Simulation summary

| Formula | Theory | Remark | Energy of the substitutional Co above the most stable state of Co there [eV] | Energy of the pair of substitutional Co and a vacancy on Cu sites above the most stable state of Co there [eV] | Energy of the Co interstitial or interstitialcy above the most stable state of Co there [eV] |
|---|---|---|---|---|---|
| Co diffusion along the Σ27 (115)[1-10] symmetric tilt grain boundary in fcc Cu | DFT (PBEsol) | the same calculation in r2SCAN missed its lab check | 0.00 | 0.93 | 1.54 |